When the dissociation of gaseous RuBr(CO)₄ into RuBr(CO)₃ and CO is calculated with PBE0-D3(BJ)//ωB97X-D3(BJ) (remark: not checked against measurements), the bond dissociation energy at 0 K is 1.18 eV.
When the fcc Ir(111) / Mo-terminated A15 Mo3Al(001) junction (stacking from bottom to top, 15:4 coincidence cell, strain ≤ 1.5%, close-packed rows rotated by 14° from one crystal to the next) is calculated with r2SCAN (remark: this method missed its lab check; an idealized interface; it has moments that may be an artifact), the work of adhesion (between the lower Ir and the upper Mo3Al) is 5.25 J/m².
We ran PBEsol on r²SCAN geometries on a substitutional Cu impurity at the Ta site in TaC (space group #225) (remark: not checked against measurements) and found that its solution energy (against bulk Cu and bulk Ta) is 4.30 eV.
We ran PBEsol on HSE06 geometries on a substitutional As impurity at the Al site in alpha-Al₂O₃ (space group #167) (charge -3, spin 1/2, about C1 symmetry, nucleus: Al with 6 O at 1.83 to 1.98 Å, 4.56 Å from the atom with the most spin) (remark: this charge is never the stable one) and found that its quadrupole coupling eQVzz/h of ²⁷Al is -3.01 MHz and its net spin on the atom (in its Voronoi cell) is 0.007 electrons.
We ran RPBE//rev-vdW-DF2 on the reaction RuCp2* → Ru(cyclo[CCHCHCHCH])(Cp)* + H* on Ru(10-11) (remark: the reactant is unbound in this method, so this means little) and found that its activation barrier from the adsorbed reactant is 0.53 eV.
When Ti-substituted Hf₀.₅Zr₀.₅O₂ with the tetragonal P42/nmc structure and an Ti cation fraction of 6.25% (lattice-matched to the polar phase's (111) plane under +2% biaxial strain, own minimum-energy orientation, cation disorder from a single Hf₁₅Zr₁₅Ti₂O₆₄ SQS) is calculated with PBEsol (remark: the same calculation in r2SCAN+rVV10 missed its lab check; the tetragonal cell is distorted, and is tetragonal only on average), the mean static permittivity (at fixed strain) is 44.0, the static permittivity normal to the film (at fixed strain, with its fourfold axis at about 55° to the film's normal) is 32.7, the lowest principal static permittivity (at fixed strain) is 20.4, the middle principal static permittivity (at fixed strain) is 39.7 and the highest principal static permittivity (at fixed strain) is 72.0.
When Sn on Hf's site next to a vacancy of O in monoclinic HfO2 (space group P21/c) (charge +1, spin 1/2, on the O site with 3 Hf at a mean 2.08 Å, about C1 symmetry, nucleus: Hf with 6 O at 2.01 to 2.21 Å, 3.38 Å from the atom with the most spin) is calculated with PBEsol on HSE06 geometries (remark: this charge is never the stable one), the net spin on the atom (in its Voronoi cell) is 0.032 electrons.
We ran RPBE-D3//r²SCAN+rVV10 on AlMe3 adsorbed on α-cristobalite SiO2(101) with 4.9 F per nm² (molecular adsorption, coverage 0.61 nm⁻²) (remark: not checked against measurements) and found that its adsorption energy (against half a free Al2Me6 molecule) is 0.03 eV.
When the wurtzite polymorph of Zn₀.₆₇Mg₀.₃₃O with S substituting for 4.17 of every 100 anions (no applied stress, one SQS realization with cell contents Zn₃₂Mg₁₆O₄₆S₂, uniformly poled (one domain)) is calculated with LDA (remark: not checked against measurements), the piezoelectric constant e33 is 1.46 C/m², the piezoelectric constant e31 is -0.65 C/m², the piezoelectric constant e15 is -0.48 C/m² and the piezoelectric constant e31,f of a clamped film is -1.46 C/m².
When gaseous BEt2 (name: diethylboron) is calculated with binary-encounter-Bethe (BEB) theory on Hartree-Fock orbitals with an ωB97M-V threshold (remark: not checked against measurements), the electron-impact ionization rate coefficient (Maxwellian electrons, kT = 2 eV) is 6.4e-16 m³/s, the electron-impact ionization rate coefficient (Maxwellian electrons, kT = 3 eV) is 3.5e-15 m³/s, the electron-impact ionization rate coefficient (Maxwellian electrons, kT = 5 eV) is 1.9e-14 m³/s and the electron-impact ionization rate coefficient (Maxwellian electrons, kT = 10 eV) is 9.4e-14 m³/s.
We ran r2SCAN on an O atom (bonded to 2 In and 1 Ga; 3.34 Å from the defect) at an O vacancy (charge 0; the missing O was bonded to 2 In and 2 Zn; nearest metals In at 1.4 Å, Zn at 1.8 Å, Zn at 2.6 Å, In at 2.6 Å and Zn at 3.1 Å) in amorphous In-Ga-Zn oxide (In:Ga:Zn = 5:1:3) (remark: such values missed their lab check; a learned potential made the glass) and found that its quadrupole coupling C_Q of ¹⁷O is 5.87 MHz and its field-gradient asymmetry η is 0.25.
When Si-terminated hexagonal MoSi₂(101̄1) with adsorbed CH₃C(CH₃)N is calculated with optB88-vdW//rev-vdW-DF2 (remark: the same calculation in rev-vdW-DF2 missed its lab check), the formation energy (against CH4(g), NH3(g) and H2(g)) is 1.39 eV.
When an O atom (neighbours Ga at 1.82 Å (which has 4 O), Ga at 1.90 Å (4 O), Ga at 1.92 Å (5 O); 2.94 Å from the defect) at an O vacancy (charge +1; the missing O was bonded to 3 Ga; nearest metals Ga at 1.7 Å, Ga at 1.7 Å, Ga at 1.8 Å, Ga at 3.7 Å and Ga at 3.7 Å) in amorphous Ga2O3 is calculated with r2SCAN (remark: a learned potential made the glass; this form is never the stable one in HSE06), the net s spin on the atom (in its PAW sphere) is 0.008 electrons and the net p spin on the atom (in its PAW sphere) is 0.070 electrons.
We ran HSE06+D3(BJ)//r²SCAN+rVV10 on a 6-atom Ir cluster on monolayer WSe2 (lowest form found, unreacted with the surface) (remark: the same calculation in r2SCAN+rVV10 missed its lab check) and found that its binding energy per atom against isolated adatoms (positive if bound) is 1.72 eV and its binding energy per atom against free atoms (positive if bound) is 4.27 eV.
When the reaction Ta(HN(CH3)2)(N(CH3)2)2N* → Ta(N(CH3)2)2N* + HN(CH3)2* on N-terminated ε-TaN(10-11) is calculated with rev-vdW-DF2 (remark: this method puts whole depositions too far uphill), the reaction energy (each species adsorbed separately) is -1.22 eV.
When a surface N atom (bonded to 2 H and Al, and to Al of the adsorbate; donating 2 H bonds to N; level with the adsorbate-free surface's top heavy atom; one of 2 alike) beside the adsorbed product of the step N-H* + AlBr3 → N-AlBr2* + HBr on AlN(101̄0) with 1 ML of NH₂ on Al and 1 ML of H on N (1 ML = one per top-layer atom of that element) (at a coverage of 1.08/nm²) is calculated with r²SCAN+rVV10 (remark: the product may have lower forms), the bond length N-H is 1.02 Å, the bond length N-Al is 1.90 Å, the bond length N-Al (to the adsorbate) is 2.04 Å and the shortest hydrogen-bond length from H to its acceptor (donated to N) is 2.23 Å.
We ran transition-state theory on HSE06-D3(BJ)//r²SCAN+rVV10 (no better than guessing on published processes) on the initial uptake of MoCl5 after the inhibitor (dimethylamino)trimethylsilane (100 Pa; a layer with a one-molecule gap in each cell wherever it stays) on H-Si(100) (2×1, singly terminated dimer atoms) relative to a-SiO₂ at a surface OH coverage of 4.1 nm⁻² (precursor partial pressure 10 Pa) (remark: r2SCAN+rVV10 missed its lab check on sticking probabilities; first steps on ideal surfaces, not a film's selectivity; one patch of a glass that a learned potential made; the slab has a lower form; this approach missed its lab check on selectivity) and found that its log10 of the uptake rate on H-terminated Si over that on SiO2 (250 °C) is 4.9.
When Fe in an interstitial position in 4H-SiC (space group #186) (4H host, orientation-averaged, defect in the +2 charge state, scattering by free electrons and holes omitted) is calculated with PBEsol (partly with r²SCAN force constants) + T-matrix and Boltzmann transport (remark: the same calculation in r2SCAN missed its lab check on dopants that give free carriers; the defect's scattering is probably a little low), the lattice thermal conductivity at 300 K (1e17 defects/cm³) is 425 W/(m K), the lattice thermal conductivity at 300 K (1e18 defects/cm³) is 418 W/(m K), the lattice thermal conductivity at 300 K (1e19 defects/cm³) is 367 W/(m K), the lattice thermal conductivity at 300 K (1e20 defects/cm³) is 208 W/(m K) and the lattice thermal conductivity at 300 K (1e21 defects/cm³) is 80.4 W/(m K).
When a two-atom system of uncharged Mg and Y in free space (lowest state found, referenced to the free atoms) is calculated with scalar-relativistic r²SCAN (remark: not checked against measurements), the interaction energy (0.2 Å apart) is 8859.4 eV, the interaction energy (0.25 Å apart) is 5512.5 eV, the interaction energy (0.3 Å apart) is 3593.7 eV, the interaction energy (0.35 Å apart) is 2456.4 eV, the interaction energy (0.4 Å apart) is 1754.3 eV and the interaction energy (0.45 Å apart) is 1296.8 eV.
We ran B2GP-PLYP-D3(BJ)//ωB97X-D3(BJ) on the gas-phase dissociative ionization e⁻ + BEt3 → BEt2 + C2H5⁺ + 2 e⁻ (remark: not checked against measurements) and found that its thermochemical threshold energy at 0 K is 12.24 eV.
We ran ωB97X-D3(BJ) on gaseous (CF3)2CO⁻ (doublet, anion of: hexafluoroacetone) and found that its zero-point energy is 0.967 eV.
When the reaction CH2* → CH* + H* (decomposition of an adsorbed fragment; the group's H moves to a surface Si atom that is two bonds from its site) bridging the two atoms of one dimer (Si and Si) on otherwise clean pseudomorphic Si₀.₅Ge₀.₅(001)-2×1 on Si (−2.0% in-plane strain) (slab model with a 2.36 nm² lateral cell) is calculated with r²SCAN+rVV10 (remark: not checked against measurements; one random arrangement of the alloy), the reaction energy is 0.39 eV and the reaction energy (to the product, at the best site found) is 0.25 eV.
We ran r2SCAN on wurtzite GaN with La on 16.7% of the cation sites ((0001) film at +3% biaxial strain, one quasi-random Ga40La8N48 cell, single domain) (remark: not checked against measurements) and found that its piezoelectric constant e33 is 1.21 C/m², its piezoelectric constant e31 is -0.24 C/m², its piezoelectric constant e15 is -0.24 C/m² and its piezoelectric constant e31,f of a clamped film is -0.65 C/m².
When an In atom (bonded to 5 O; 3.87 Å from the defect) at an O vacancy holding one H (charge +1; as H on metal; the missing O was bonded to 2 In and 2 Zn; nearest metals Zn at 1.8 Å, Zn at 1.9 Å, In at 2.0 Å, In at 2.6 Å and In at 3.7 Å) in amorphous In-Ga-Zn oxide (In:Ga:Zn = 4:2:3) is calculated with r2SCAN (remark: such values missed their lab check, which had only other elements; a learned potential made the glass), the quadrupole coupling C_Q of ¹¹⁵In is 217 MHz and the field-gradient asymmetry η is 0.43.
When a Zn atom (bonded to 4 O; 2.07 Å from the defect) at an O vacancy (charge +2; the missing O was bonded to 2 In, 1 Ga and 1 Zn; nearest metals Zn at 2.1 Å, In at 2.5 Å, In at 2.5 Å, Ga at 2.7 Å and In at 3.5 Å) in amorphous In-Ga-Zn-O (In:Ga:Zn = 3:1:1) is calculated with r2SCAN (remark: not checked against measurements; a learned potential made the glass; includes a lasting rearrangement of the glass; without the cell's charged background, about 0.2 eV higher per unit of positive charge; with the core hole its sign may differ), the initial-state Zn 1s binding-energy shift (relative to its element's mean in the defect-free film) is -0.17 eV and the initial-state Zn 1s binding-energy shift (relative to the same atom without the defect) is -0.22 eV.
We ran optB86b-vdW on r²SCAN geometries on Ru diffusing by the vacancy mechanism in Ti₂AlC (space group #194) (substitutional on the Al site, paired with V_Al) (remark: not checked against measurements) and found that its solute-vacancy binding energy (positive if they attract) is 0.28 eV.
When the initial uptake of trichloro(cyclopentadienyl)hafnium with no inhibitor on bare Cu(111) versus amorphous SiO2 with 4.1 OH per nm² (precursor at 10 Pa) is calculated with transition-state theory on rev-vdW-DF2//r²SCAN+rVV10 (no better than guessing on published processes) (remark: this method missed its lab check on sticking probabilities; first steps on ideal surfaces, not a film's selectivity; one patch of a glass that a learned potential made; the limits are for a further step that takes 1 s or no time; the slab has a lower form; this approach missed its lab check on selectivity; uptake on SiO2 may be too low), the lower limit of log10 of the uptake rate on Cu(111) over that on SiO2 (150 °C) is -7.4, the lower limit of log10 of the uptake rate on Cu(111) over that on SiO2 (250 °C) is -8.1, the lower limit of log10 of the uptake rate on Cu(111) over that on SiO2 (350 °C) is -8.6, the upper limit of log10 of the uptake rate on Cu(111) over that on SiO2 (150 °C) is 2.1, the upper limit of log10 of the uptake rate on Cu(111) over that on SiO2 (250 °C) is 2.4 and the upper limit of log10 of the uptake rate on Cu(111) over that on SiO2 (350 °C) is 2.3.
When a substitutional C impurity at the Zr site in monoclinic ZrO₂ is calculated with r2SCAN, the Bader charge of the C atom (defect charge 0) is 2.35 e, the Bader charge of the C atom (defect charge -1) is 1.71 e and the Bader charge of the C atom (defect charge -2) is 1.22 e.
When polar orthorhombic (Pca21) ZrO2 with Sn on 3.12% of the cation sites and uncompensated vacancies on 3.12% of the O sites (stress-free, one quasi-random Zr31SnO62 cell) is calculated with r²SCAN+rVV10, the mean Bader charge of Sn is 0.59 e, the mean Bader charge of Zr is 2.67 e and the mean Bader charge of O is -1.35 e.
We ran r²SCAN with HSE06 band edges on a substitutional Al impurity at the Zr site in ordered Hf₀.₅Zr₀.₅O₂ (space group #2) (atomically ordered alloy) (remark: this method missed its lab check) and found that its highest stable charge is 1 e and its lowest stable charge is -1 e.
We ran r²SCAN+rVV10 on SiH3(NMe2) adsorbed on bare TiN(111), ending in Ti (coverage 1.08 per nm², intact) (remark: this method missed its lab check; the slab's magnetism is unchecked; the slab's magnetism is probably much exaggerated; at best metastable, as a reacted form is lower in r2SCAN+rVV10) and found that its adsorption energy (negative if bound) is -3.44 eV.
When GaMe3 adsorbed on bare rutile TiO2(110) (coverage 0.87 per nm², reacted: split into GaC2H6 (on O) and CH3 (on O), 1 Ga-C bond opened) is calculated with RPBE-D3//r²SCAN+rVV10 (remark: not checked against measurements; electrons probably enter the slab's conduction band, so it's sensitive to the cell and method; depends on the slab's thickness; other products may be lower), the reactive adsorption energy from the gas (negative if exothermic) is -1.26 eV.